First-principles data

Calculations on dicalcium nitride(11-20) (R-3m) (d_slab = 7.1 Å) with DFT (PBEsol) yield an average nearest-neighbour interatomic distance of 2.219 Å, an extent of the slab's atomic coordinates along the surface normal of 5.365 Å and a shortest interatomic distance d_min of 2.174 Å.
Calculations on the (100) surface of Pb3STe2 (I4/mmm) (11.1 Å film) with MACE-MPA-0 (machine-learned potential) yield a surface energy γ of 0.24 J m-2.
With DFT-LDA, we obtain for Ca₄PSbO(100) (I4mm) (d_slab = 6.8 Å) a work function of 3.01 eV.
Calculations on a Hg substitutional on Tl in TlMg₂Ba (Fm-3m) (1 out of 8) with DFT (PBEsol) yield a N(E) within ~0.4 eV of EF of 0.408 states/eV per atom.